{"formula": "amorphous HfO2 with 6.7 OH per nm²", "case": "reaction O-[C5H13O2Si]* + HfCp2Me2 → O-Hf(C5H5)2Me* + [C5H13O2Si]Me* (HfCp2Me2 = bis(cyclopentadienyl)dimethylhafnium) at a full inhibitor layer of trimethoxy(propyl)silane (bound by Si(nPr)(OMe)3 + H* → SiC5H13O2* + CH4O; 2.5 per nm²), less one molecule per cell,, 1.19 nm² cell", "xc": "optB88-vdW//r2SCAN+rVV10", "remark": "not checked against measurements; an unconfirmed saddle; one patch of a glass that a learned potential made", "apparent activation energy relative to the separated reactants [eV]": 1.03, "energy barrier with respect to the adsorbed state [eV]": 2.31}
{"formula": "amorphous InGaZnO4", "case": "O atom (bonded to 1 In, 1 Ga and 2 Zn at 1.82 to 2.20 Å), defect-free, quenched sample 7", "xc": "r2SCAN with semicore states", "remark": "such values missed their lab check; a learned potential made the glass", "nuclear quadrupole coupling constant C_Q of ¹⁷O [MHz]": 3.22}
{"formula": "gaseous Ti(SiH3)Cl3", "case": "name: trichloro(silyl)titanium", "xc": "binary-encounter-Bethe (BEB) theory on Hartree-Fock orbitals with an ωB97M-V threshold", "remark": "not checked against measurements; Hartree-Fock's electronic state may differ from DFT's", "peak electron-impact total ionization cross section (TICS) [Å²]": 16.1, "incident electron energy at maximum ionization cross section [eV]": 70}
{"formula": "ZrF4 adsorbed on Si-terminated ZrSi2(021) (axes c < a < b)", "xc": "optB88-vdW//rev-vdW-DF2", "remark": "the same calculation in rev-vdW-DF2 missed its lab check on binding energies", "Gibbs adsorption energy within the harmonic approximation at 200 °C and 10 Pa [eV]": 0.09, "Gibbs adsorption energy within the harmonic approximation at 300 °C and 10 Pa [eV]": 0.36, "Gibbs adsorption energy within the harmonic approximation at 400 °C and 10 Pa [eV]": 0.62}
{"formula": "reaction Ru(acac)3* → Ru(CH3C(O)CC(CH3)O)(acac)2* + H* on Ru/Si-terminated CsCl-type RuSi(110)", "case": "acac: acetylacetonate", "xc": "rev-vdW-DF2", "remark": "this method missed its lab check; the barrier may be too low, as DFT didn't follow the whole path", "Ea from the adsorbed reactant [eV]": 0.84, "transition-state energy relative to the gas-phase reactant [eV]": -0.41}
{"formula": "gaseous Ga(C7H13N)Cl2H (C7H13N has SMILES C1CN2CCC1CC2)", "case": "from the crystal with space group Pbcm, 4 formula units per primitive cell", "xc": "rev-vdW-DF2", "μ [D]": 7.60, "lowest ω_harm [1/cm]": 46, "average Ga–Cl bond length [Å]": 2.194, "average Ga–N bond length [Å]": 2.085}
{"formula": "dried amorphous SiO2, with strained, exposed Si and 1.4 free OH per nm²", "case": "surface Si atom (bonded to 4 O, and to O of the adsorbate; 1.5 Å below the adsorbate-free surface's top heavy atom) beside intact adsorbed tBuCOOH, coverage 0.69 per nm²", "xc": "r2SCAN ΔSCF on r2SCAN+rVV10 geometries", "remark": "its lab check passed, but had no case like this; one small patch, and a learned potential made the glass; the surface is metastable, as it has a lower form; at best metastable, as a reacted form is lower", "Si 2p3/2 core-level binding energy (CLBE, from the surface's pre-adsorption vacuum level, aligned to one measured peak) [eV]": 109.62, "Si 2p3/2 relative binding energy (substrate line set to zero) [eV]": 0.81, "initial-state contribution to the Si 2p3/2 core-level shift relative to the substrate peak [eV]": 1.06, "Si 2p3/2 final-state shift vs. the substrate line [eV]": -0.25}
{"formula": "C dangling bond back-bonded to three Si atoms near the interface of SiO2 on the polar faces of 4H-SiC (model 3)", "case": "0.8 Å into the 4H-SiC from interface 2, the C face, (000-1), of 4H-SiC against SiO2, total charge 0, reaction: C• + H2 → C-H + H", "xc": "r2SCAN", "remark": "one path at one site in one model; the same calculation in HSE06 missed its lab check", "ETS − EIS [eV]": 0.07, "barrier height for the reverse reaction [eV]": 0.18, "reaction energy, ΔE [eV]": -0.11}
{"formula": "a-SiC:H with 42 at.% H (modeled as Si40C44H60)", "case": "one triplet O2 molecule, in one cell's bottleneck window, ringed by 9 silicon and 9 carbon atoms, centered 1.55 Å from the nearest atom of the unperturbed matrix, closest approach 1.79 Å between oxygen and hydrogen", "xc": "r2SCAN+rVV10", "remark": "the glass is a bond-switching model; the search can miss sites where the gas takes an electron or reacts", "site-to-site jump distance across the barrier [Å]": 5.7, "maximum net host-atom displacement Δr_max for the jump [Å]": 1.1, "ΔE‡ for that one hop from the shallower to the deeper site (coarser settings) [eV]": 1.12, "activation energy for that single hop out of the deeper well (coarser computational settings) [eV]": 1.85}
{"formula": "bare Mo(110)", "case": "surface Mo atom (bonded to 10 Mo, and to O of the adsorbate; level with the adsorbate-free surface's top heavy atom; one of 2 alike) beside reacted SOCl2 (split into S (on Mo), O (on Mo) and 2 × Cl (on Mo)), coverage 0.89 per nm²", "xc": "r2SCAN+rVV10", "remark": "other products may be lower", "shortest Mo–Mo bond length [Å]": 2.63, "longest Mo–Mo bond [Å]": 3.16, "Mo–O(ads) bond length [Å]": 2.01}
{"formula": "a free-standing (010) film of 6 cation layers cut from monoclinic (P21/c) ZrO2", "case": "with 1 HCl taken up on each face per 27 Å² cell", "xc": "HSE06 on r2SCAN+rVV10 geometries", "remark": "not checked against measurements; sensitive to the arrangement of H", "abs. face-to-face vacuum-level offset [eV]": 0.00, "Δ(E_vac − E_VBM) relative to the bare film (bulk VBM, mean of the two faces) [eV]": 0.26}
{"formula": "parallel bilayer of H-MoTe2 with its upper layer shifted 1/6 of the cell's long diagonal from AbA AbA stacking", "case": "at +2% biaxial strain, sites lettered from the bottom, anions in capitals, AbA BcB is at 1/3", "xc": "r2SCAN+rVV10", "remark": "not checked against measurements", "energy relative to AbA BcB stacking [meV per unit cell]": 58.53, "interlayer distance between facing atomic planes [Å]": 3.966, "electrostatic potential offset between vacuum plateaus (top minus bottom) [mV]": -9.8}
{"formula": "the reaction Rh(acac)(CO)2(g) + 3 N2H4(g) → Rh(s) + 4 CO(g) + 7/2 H2(g) + 3 N2(g) + 3 CH4(g)", "case": "acac: acetylacetonate", "xc": "r2SCAN+rVV10//rev-vdW-DF2", "remark": "this method missed its lab check, putting depositions too far uphill", "ΔE_elec of reaction [eV]": 1.12, "Gibbs reaction energy at 200 °C, all gases at 1 bar each [eV]": -6.49, "Gibbs reaction energy at 300 °C, all gases at 1 bar each [eV]": -7.78, "Gibbs reaction energy at 400 °C, all gases at 1 bar each [eV]": -9.08}
{"formula": "interstitial H near the interface of a-SiO2 on a-InGaZnO4 (interface model 2)", "case": "host a-SiO2, depth from interface 1: 1.5 Å, bonded neighbors: 1 O at q = +1, 1 O at q = -1", "xc": "HSE06", "remark": "one site in one model; the H stays a proton, with its electrons on the stack's own atoms; this method missed its lab check", "Fermi-contact term A_iso for In-115, atom of highest spin density, q = 0 [MHz]": 10260.6}
{"formula": "ThCr2Si2-type SrPd2Sb2", "sg": "I4/mmm", "case": "at the r2SCAN equilibrium geometry", "xc": "r2SCAN+SOC + Boltzmann transport with a constant mean free path", "remark": "the same calculation in r2SCAN missed its lab check", "apparent charge-carrier density from the modulus of the mean Hall constant at 295 K [×10²² cm⁻³]": 12.8, "μH/λ at 295 K (mean free path λ in nm) [cm²/Vs]": 0.311}
{"formula": "SiH3(NMe2) adsorbed on Ge(100)-(2×1), with one Cl on each dimer atom", "case": "molecular adsorption, coverage 0.78 nm⁻²", "xc": "r2SCAN+rVV10", "remark": "at best metastable, as a reacted form is lower in r2SCAN+rVV10", "Bader net charge on the adsorbed molecule or its fragments [e]": 0.06, "vacuum level shift upon adsorption [eV]": -0.20}